Calculated properties

Within the study of a defect (r2SCAN, against HSE06's band edges), the point defect H<sub>i</sub> in KSr<sub>4</sub>B<sub>3</sub>O<sub>9</sub> (space group #40) is found to have a defect formation energy at mid-gap under the most favorable growth conditions of 1.05 eV.